## near-interfacial O_i defect in an a-HfO2/a-SiO2 stack, d = 4.0 Å from interface 1 into a-SiO2, bonding: 2 O (q = +2), 3 Hf (q = -2)
HSE06 results
remark: one site in one model; the defect moves or rebonds away from this site; its depth differs with its charge; this method missed its lab check; includes rebonding
charge transition level above the a-HfO2 VBM for +1 → 0, at the fixed geometry of the initial charge state: 4.28 eV
ionic relaxation energy in charge state 0 after a vertical transition from charge state +1: 3.16 eV
1D configuration coordinate offset ΔQ, charge states +1/0: 15.6 amu^½ Å